At the r2SCAN-L level, monoclinic Cd2HgMgSeTe3 (#8) shows a cell volume per atom of 33.5 Å³/atom. According to PET-MAD-S 1.6 (machine-learned potential), orthorhombic Cu3S2Te2V (#35) has a polycrystalline shear modulus in the Voigt-Reuss-Hill approximation of 23.62 GPa, a Hill-averaged Young's modulus of 59.69 GPa, a polycrystalline Poisson's ratio ν (Hill average) of 0.264, a polycrystalline longitudinal sound velocity of 3.773 km/s, an aggregate shear-wave velocity V_S of 2.138 km/s and a Debye characteristic temperature from elastic data of 250.6 K. According to DFT-r2SCAN, rhombohedral As3KMg4 (#166) (using the KMg4Sb3 cell parameters) has a computed band gap E_g of 0.73 eV. At the DFT-PBEsol level, tetragonal Li2MgSiTe4 (#121) (+1% axial strain in the [100] direction) shows a lowest zone-center optical phonon frequency (negative if imaginary) of 42.03 cm⁻¹, a mean electronic dielectric constant ε_∞ of 6.521 and a long-wavelength index of refraction (isotropic average) of 2.554. At the r2SCAN+D3(BJ) level, GeSn3O8 (Pmmm) shows a cell volume per atom of 11.3 Å³/atom. At the DD-RSH-CAM level, Ca4SSe3 (P4/mmm) shows a computed band gap E_g of 3.77 eV. At the DFT-PBEsol level, orthorhombic Mn2TaTi4V3 (#38) (+2% axial strain in the [100] direction) shows a lowest zone-center optical phonon frequency (negative if imaginary) of 62.95 cm⁻¹. At the r2SCAN+rVV10 level, LaCo2SbAs (Fmm2) shows an electronic DOS in a window of about ±0.4 eV centered on the Fermi energy of 0.464 states/eV per atom, a degree of spin polarisation around E_F of -8.05 %, a maximum atom-resolved spin moment of 1.042 Bohr magnetons and a formation energy referenced to the I4/mmm phases of LaCo2As2 and LaCo2Sb2 of 11.87 meV/atom. At the DFT (LDA) level, cubic CuGaMgRh (#216) shows an electronic DOS in a window of about ±0.2 eV centered on the Fermi energy of 0.426 states/eV per atom and an average v_F of 7.413 10⁵ m/s. At the PET-MAD-S 1.6 (machine-learned potential) level, monoclinic Cd3SSeTe3Zn2 (#8) shows a heat of formation of -0.65 eV per atom. At the DFT-PBEsol level, tetragonal Al2InLi3Te6 (#82) shows a lowest zone-center optical phonon frequency (negative if imaginary) of 30.95 cm⁻¹, a mean electronic dielectric constant ε_∞ of 6.669, a long-wavelength index of refraction (isotropic average) of 2.582 and a birefringence (n_e − n_o) of 0.079. At the DFT-PBEsol level, tetragonal BaCuGe3 (#107) (remark: without LO-TO splitting) shows a top zone-centre optical mode of 206 cm⁻¹.